Calculations on a Na1 S1 Se1 Y1(11-20) slab (R3m) (4.0 Å thick film) with DFT (PBEsol) yield a γ_surf of 0.66 J/m^2. Calculations on LaRhIn (P-62m) with HSE06 hybrid DFT yield a calculated E_gap of 0.00 eV. With HSE06 hybrid DFT, we obtain for Mn-site Zr (Zr_Mn) (next to 4 Co and 4 Mn) in intermetallic Mn2CoAl (F-43m) (site fraction 1/16) (remark: doubtful: the moment doesn't fit the electron count, so bands are partly filled on this k-mesh) a calculated highest occupied to lowest unoccupied eigenvalue gap of 0.000 eV, a net magnetic moment of the simulation cell (spin only) of 62.25 μB and a max. atomic spin moment ms of 3.806 μB. With HSE12, we obtain for an intermetallic Au4Ag5In(100) slab (C2/m) (21.7 Å thick film) (remark: doubtful) a near-Fermi-level density of states (DOS, window half-width ≈ 0.2 eV) of 0.197 states/eV per atom. With EAM (force field), we obtain for Co2Pt3Ni4 (C2/m) (remark: without LO-TO splitting) an ω_max(Γ) of 263 1/cm. With HSE06 hybrid DFT, we obtain for a neutral Mo vacancy (site 1 of 4) in Mo4C3 (R3m) (28-atom cell) a near-Fermi-level density of states (DOS, window half-width ≈ 0.4 eV) of 0.432 states/eV per atom. With HSE06 hybrid DFT, we obtain for BaLa2PdO5 (P4/mbm) a calculated largest energy gap near the Fermi level of 4.373 eV and a calculated highest occupied to lowest unoccupied eigenvalue gap of 4.373 eV. With r2SCAN meta-GGA, we obtain for a neutral vacant Cu site (Vac_Cu) (site 3 of 5) in intermetallic AgCu9 (Cmmm) (copper-rich, 50 atoms/cell) an E_f of 1.01 eV. With HISS, we obtain for a B3 N2 P1(100) slab (I-4m2) (5.5 Å thick film) an ionisation energy of 5.33 eV. With HSE06 hybrid DFT, we obtain for an arsenopyrite-type RhSb2(001) slab (12.0 Å thick film) a calculated E_gap of 0.00 eV. With r2SCAN meta-GGA, we obtain for a neutral P interstitial (P_i) in lanthanum ruthenium platinum phosphide La2RuPt3P4 (P-4m2) (30-site supercell) a maximum host-atom displacement Δr_max of 0.860 angstrom. Calculations on In4 S3 Sc2 Te5 (Pm) with r²SCAN+D3(BJ) yield a near-Fermi-level density of states (DOS, window half-width ≈ 0.4 eV) of 0.290 states/eV per atom. Calculations on intermetallic Mg2Sn5 (P4/mbm) with PET-MAD-S 1.6 (machine-learned potential) yield an elastic stiffness coefficient c44 of 14.42 GPa, a VRH Poisson's ratio of 0.363, a polycrystalline P-wave velocity of 3.313 km s⁻¹, a polycrystalline shear wave velocity of 1.535 km s⁻¹ and an elastic Debye temperature θD of 175.7 K. With HSE06 hybrid DFT, we obtain for an intermetallic YAuCuIn(110) slab (F-43m) (9.5 Å thick film) a near-Fermi-level density of states (DOS, window half-width ≈ 0.2 eV) of 0.464 states/eV per atom. With r2SCAN meta-GGA, we obtain for a neutral C interstitial in Pd5AuIn6 (P2/m) (24-atom cell) a maximum host-atom displacement Δr_max of 0.504 angstrom. Calculations on a Bi1 Ca1 Cl1 O2(110) slab (P21/m) (10.2 Å thick film) with DFT (PBEsol) yield a calculated Eg (direct) of 3.155 eV.